Computed values

At the r²SCAN ΔSCF level, an O atom (neighbours In at 2.06 Å (which has 5 O), In at 2.15 Å (6 O), In at 2.20 Å (6 O), In at 2.36 Å (6 O)) in amorphous oxide of In and Ga in the atomic ratio 2:1 (no defects, quench #3) (remark: not checked against measurements; a learned potential made the glass) shows an O 1s core-level shift (CLS) from the mean O binding energy in the pristine film of 0.28 eV.
At the harmonic transition-state theory on rev-vdW-DF2 level, H₂O* → OH* + H* on Ir(111) with 2.5 Me-amd per nm² (1.61 nm² cell, Me-amd: N,N'-dimethylacetamidinate) (remark: this method missed its lab check on clean surfaces' barriers) shows a log₁₀ of the forward rate constant kf (s⁻¹) at 200 °C of 4.0, a log₁₀ of the forward rate constant kf (s⁻¹) at 300 °C of 5.3, a log₁₀ of the forward rate constant kf (s⁻¹) at 400 °C of 6.1, a log10 of the backward rate constant in site⁻¹ s⁻¹ at 300 °C and unit coverages of 8.1 and a log₁₀ of the reaction probability per gas-surface collision at 300 °C, without blocking by the layer of -4.3.
According to DFT-r2SCAN, an O vacancy complexed with NH near the o-HfO₂(100)/a-SiO₂ heterointerface (located 0.7 Å inside the orthorhombic HfO₂ layer from interface 1) (remark: one site in one model; the passivant doesn't stay bonded at the defect; its depth differs with its charge; the same calculation in HSE06 missed its lab check) has an ε(+4/+2) − E_VBM (orthorhombic HfO₂) of 1.29 eV and an ε(+2/0) − E_VBM (orthorhombic HfO₂) of 1.53 eV.
At the G0W0@ωB97X-D3(BJ)//ωB97X-D3(BJ) level, gaseous Zr(iPr)(OMe)3 (name: isopropyltrimethoxozirconium) (remark: not checked against measurements) shows an ionization energy of occupied level 13, counted from the highest, degenerate levels grouped of 15.4 eV, an ionization energy of occupied level 14, counted from the highest, degenerate levels grouped of 15.4 eV, an ionization energy of occupied level 15, counted from the highest, degenerate levels grouped of 18.2 eV, an ionization energy of occupied level 16, counted from the highest, degenerate levels grouped of 21.7 eV, an ionization energy of occupied level 17, counted from the highest, degenerate levels grouped of 21.8 eV and an ionization energy of occupied level 18, counted from the highest, degenerate levels grouped of 23.9 eV.